DFT results

compound	symmetry	system	theory	remark	result
β-tantalum oxynitride	P2$_{1}$/c	N$_{O}$	HSE06	further charges may be stable	transition level above valence band (+3/-1) 1.06 eV; transition level below conduction band (+3/-1) 2.09 eV
Zn$_{2}$Si$_{2}$SbAs$_{3}$	C2	(100)-oriented surface, a half-occupied layer of SbAs termination above ZnSi, from the bulk band edges	r2SCAN	-	ionization energy 5.21 eV
Cu$_{2}$ZnSiTe$_{3}$S	Cm	F$_{S}$	r2SCAN with HSE06 band edges	-	transition level above valence band (+1/-1) 0.83 eV; transition level below conduction band (+1/-1) 0.27 eV
MgZnSe$_{2}$	P3m1	Se$_{Zn}$, in the growth regime where the defect forms most readily	r2SCAN+rVV10 with HSE06 band edges	further charges may be stable	formation energy with Fermi level at valence band top (charge +2) 0.62 eV; formation energy with Fermi level at valence band top (charge +1) 0.92 eV; formation energy with Fermi level at valence band top (charge 0) 1.68 eV; formation energy with Fermi level at valence band top (charge -1) 3.71 eV; formation energy with Fermi level at valence band top (charge -2) 5.57 eV
InAsS$_{3}$	Cmc2$_{1}$	V$_{In}$	r2SCAN+rVV10 with HSE06 band edges	further charges may be stable	emission width at 300 K (electron capture at charge +2) 0.31 eV
rhombohedral LaAlO3	R-3c	Mg on La's site	r2SCAN with HSE06 band edges	-	transition level above valence band (0/-1) 0.80 eV; transition level below conduction band (0/-1) 4.51 eV
Al$_{3}$BN$_{4}$	Cm	(010)-oriented surface, Al$_{3}$BN$_{4}$ termination above Al$_{3}$BN$_{4}$, from the bulk band edges	HSE06	-	ionization energy 6.15 eV
CaO$_{2}$ (calcium peroxide)	C2/c	H$_{i}$	r2SCAN with HSE06 band edges	further charges may be stable	transition level above valence band (0/-1) 1.59 eV; transition level below conduction band (0/-1) 3.58 eV
Tb2S3	Pnma	Ca on Tb's site, site 4c at 0.19 0.25 0.5, in the growth that favours it most	r2SCAN with HSE06 band edges	further charges may be stable	formation energy with Fermi level in mid gap 0.61 eV
Gd5Ru2O12	C2/m	(11-2) surface, ending in O over RuO4, from the bulk band edges	r2SCAN	-	ionization energy 5.49 eV
α-alumina	R-3c	Zr$_{Al}$–C$_{Al}$ center	HSE06	-	net spin moment (charge +2) 0 μB
Gd$_{0.375}$Bi$_{0.625}$VO$_{4}$	I4$_{1}$/amd	statistically disordered mixed crystal	r2SCAN	-	formation energy -2.54 eV per atom
MgHg3S4	P-43m	Hg vacancy	HSE06	further charges may be stable	transition level above valence band (+4/+2) 0.48 eV; transition level below conduction band (+4/+2) 0.89 eV; transition level above valence band (+2/0) 0.74 eV; transition level below conduction band (+2/0) 0.62 eV; transition level above valence band (0/-2) 0.90 eV; transition level below conduction band (0/-2) 0.47 eV
wurtzite aluminum nitride	-	V$_{Al}$–Ca$_{Al}$ center	HSE06	Ca_Al–v_Al(-4) may not be converged; Ca_Al–v_Al can rearrange into a lower defect; shallow levels aren't counted	lowest stable charge -4 e
rutile titanium dioxide	P4$_{2}$/mnm	In$_{Ti}$	r2SCAN with HSE06 band edges	further charges may be stable	unpaired electrons (charge 0) 1; unpaired electrons (charge -1) 0.00
Nd2Zn6Ge3	P-62m	(11-21) surface, ending in half a plane of Zn over Ge	r2SCAN	-	work function 4.45 eV
PbSb2O6-type calcium metaantimonate	P-31m	O$_{i}$	r2SCAN with HSE06 band edges	-	unpaired electrons (charge +2) 0.00; unpaired electrons (charge +1) 1; unpaired electrons (charge 0) 0.00; unpaired electrons (charge -2) 0.00
BeP2	C2/c	(110) surface, ending in 2 P over BeP, from the bulk band edges	r2SCAN	-	ionization energy 5.67 eV
hexagonal boron nitride	-	V$_{N}$	r2SCAN+rVV10 with HSE06 band edges	-	zero phonon line (hole capture at charge 0) 3.21 eV; relaxation energy (hole capture at charge 0) 0.79 eV; mean phonon energy (hole capture at charge 0) 101 meV; lower bound on the Huang Rhys factor (hole capture at charge 0) 7.9; classical barrier to nonradiative capture (hole capture at charge 0) 1.85 eV; emission peak if radiative (hole capture at charge 0) 2.42 eV
Mg$_{2}$GaPN$_{4}$	Pmn2$_{1}$	H$_{i}$, in the growth regime where the defect forms most readily	r2SCAN with HSE06 band edges	-	formation energy with Fermi level at valence band top (charge +1) -0.52 eV; formation energy with Fermi level at valence band top (charge -1) 4.97 eV
SrTeO$_{3}$·H$_{2}$O	P2$_{1}$/c	(010)-oriented surface, O termination above Te, from the bulk band edges	HSE06	-	ionization energy 7.24 eV
MnZr$_{2}$Se$_{4}$	C2/m	(201)-oriented surface, Mn$_{0.5}$Se$_{0.5}$ (out of MnSe$_{2}$) termination above a half-occupied layer of Zr, a half-occupied layer of Se, a half-occupied layer of Se, a half-occupied layer of Zr, Mn$_{0.5}$Se$_{1.5}$ (out of MnSe$_{2}$) and Zr	r2SCAN	-	moment within spheres of topmost atoms (Mn) 4.15 μB
AgZnPS$_{4}$	Pna2$_{1}$	(110)-oriented surface, S termination above AgS	r2SCAN	-	filled surface states above valence top 0.54 eV; empty surface states below conduction bottom 0.17 eV; tensile surface stress averaged over directions -0.1 N/m
Lu6IrO12	R-3	neutral Ir vacancy, Ir-rich	r2SCAN	-	formation energy 9.10 eV